At the DFT-PBEsol level, a Sb-on-Ir substitution in Nb3Ir [Pm-3n] (substitution level 1/8) shows a substitution energy of 0.9 eV. At the DFT (r2SCAN) level, a Zr-on-K substitution in KNbO3 (potassium niobate) [Pm] (substitution level 1/6) (remark: doubtful: it includes the strain energy of another functional's geometry) shows a substitution energy of 0.2 eV. At the mBEEF level, a Cd-on-In substitution in InAl5P3Sb3 [P3m1] (substitution level 1/4) (remark: doubtful: it includes the strain energy of another functional's geometry) shows a substitution energy of -0.1 eV. According to DFT-PBEsol, a vanadium-on-Nb substitution (12-fold site) in Be2Nb3 [P4/mbm] (substitution level 1/18) has a substitution energy of 0.3 eV. At the r2SCAN+rVV10 level, a C-on-O substitution in pyrite-type lead dioxide [Pa-3] (substitution level 1/16) shows a substitution energy of 3.8 eV. At the DFT-PBEsol level, a Cu-on-Pt substitution in Cs2PtCl4 (cesium tetrachloroplatinate) [P4/mmm] (substitution level 1/4) shows a substitution energy of 0.0 eV. At the r2SCAN+SOC level, a Sb-on-P substitution in wurtzite indium phosphide (substitution level 1/18) (remark: doubtful: it includes the strain energy of another functional's geometry) shows a substitution energy of 0.6 eV. According to MS-B86bl, Ge substituting for Al in Co2AlSi2 [P-3m1] (1 in 9) (remark: doubtful: it includes the strain energy of another functional's geometry) has a substitution energy of 0.7 eV. At the DFT-PBEsol level, a Hf-on-Ti substitution in ScTiIr [P31m] (substitution level 1/9) shows a substitution energy of 0.1 eV. According to DFT-PBEsol, a Bi-on-Sb substitution (next to 4 Ca and 8 Sb) in CaSb2 (calcium diantimonide) [Fddd] (substitution level 1/16) has a substitution energy of 0.1 eV. According to hybrid DFT (HSE06), a Sc-on-Ta substitution in TaCo2Cu [P4/mmm] (substitution level 1/8) has a substitution energy of -0.3 eV. According to PET-OMAD-S (machine-learned potential), Rb substituting for Sr in Sr2TiTaO6 [Fm-3m] (1 in 8) has a substitution energy of 1.5 eV. At the DFT-PBEsol level, a Ba-on-Sr substitution in tetragonal strontium disilicide (substitution level 1/10) shows a substitution energy of 0.1 eV. According to DFT (r2SCAN), a Ga-on-Si substitution in La5Si2Sb [Fmmm] (substitution level 1/8) (remark: doubtful: it includes the strain energy of another functional's geometry) has a substitution energy of 0.3 eV. At the DFT (r2SCAN) level, an Al-on-Sn substitution in In6Sn [R-3] (substitution level 1/5) (remark: doubtful: it includes the strain energy of another functional's geometry) shows a substitution energy of 0.3 eV. According to mBEEF, a Ta-on-Ge substitution in beta-molybdenum digermanide [I4/mmm] (substitution level 1/18) (remark: doubtful: it includes the strain energy of another functional's geometry) has a substitution energy of 1.4 eV. According to DFT (r2SCAN), a Ge-on-Si substitution in TiIrCoSi [F-43m] (substitution level 1/8) (remark: not the ground state) has a substitution energy of 0.8 eV. At the OFR2 level, a substitutional Sc impurity in γ-nickel (substitution level 1/27) (remark: doubtful: it includes the strain energy of another functional's geometry) shows a substitution energy of -0.8 eV. At the DFT-PBEsol level, Bi substituting for V in MgV2O4 [I41/amd] (1 in 8) (remark: doubtful) shows a substitution energy of 4.7 eV. According to DFT (r2SCAN), a Sb-on-Se substitution (next to 1 Mo and 2 Ti) in a sheet of Ti2ZrMoSe8 (substitution level 1/16) has a substitution energy of 1.7 eV. At the r2SCAN+D3(BJ) level, a Sn-on-In substitution in ordered In0.4Al0.6P [C2] (substitution level 1/6) shows a substitution energy of 1.7 eV. At the DFT (r2SCAN) level, Ti substituting for V in TaVGe [P-62m] (1 in 9) shows a substitution energy of -0.1 eV. According to mBEEF, a Pd-on-Mo substitution in scheelite-type calcium molybdate [I4_1/a] (substitution level 1/4) (remark: doubtful: it includes the strain energy of another functional's geometry) has a substitution energy of 11.0 eV. At the DFT (r2SCAN) level, an Au-on-Ni substitution in Ta3Ni [Pm-3n] (substitution level 1/8) shows a substitution energy of 0.1 eV.